Simulation summary

formula, symmetry, method, result, experiment
Ce1 In1, Pmmm, r2SCAN, largest atomic magnetic moment 1.21 Bohr magnetons; net magnetization 0.00 T; abs(P(E_F)) 0.0 %; ferromagnetic stabilization energy relative to the lowest competing magnetic order -10 meV per magnetic atom, -
rock-salt tin arsenide, -, r²SCAN+rVV10, net spin moment 0.00 Bohr magnetons per atom, -
K2Zn(CO3)2, R-3m, HSE06, calculated E_g^dir 5.05 eV, -
B2 Ir2 Mg1, I4/mmm, r2SCAN, net spin moment 0.00 Bohr magnetons per atom, -
TaH2 (tantalum dihydride), Fm-3m, PBEsol, logarithmic average phonon frequency ω_log 15.1 meV; defect-free London length λ_L 40 nm; clean-limit coherence length 102 nm; relative width of the superconducting gap distribution on the Fermi surface 33 %; λ⟨ω²⟩ 1449 meV², -
Hg3 Li1, P6_3/mmc, r2SCAN, calculated electronic band gap 0.00 eV, "band gap 0 eV (DO_19, a metal, no gap)"
Cu1 La1 P2 Zn1, P3m1, HSE06, calculated E_g^dir 1.34 eV, -
monoclinic sodium antimony disulfide, C2/c, r²SCAN+rVV10, calculated density 3.67 g/cm³; E_hull (compound itself excluded from the hull) -59 meV per atom; cohesive energy (E_coh) 3.33 eV atom⁻¹, "NaSbS2 (β, NaCl type, high-temperature modification, Fm-3m): density 3.6 g/cm³ (X-ray density)"